Calculated properties

## Li2Y2MgHfZr3N8 [P1, no. 1]
r2SCAN meta-GGA results
net magnetic moment: 0.00 μB per atom

## TlAsO3 [P21/c]
r2SCAN meta-GGA results
net magnetic moment: 0.00 μB per atom

## YScSe3 [Pnma, no. 62]
r2SCAN meta-GGA results
shear modulus: 32 GPa
Young's modulus: 83 GPa

## BaSrCuO3 [Imm2, no. 44]
r2SCAN+U results
calculated least direct gap: 1.65 eV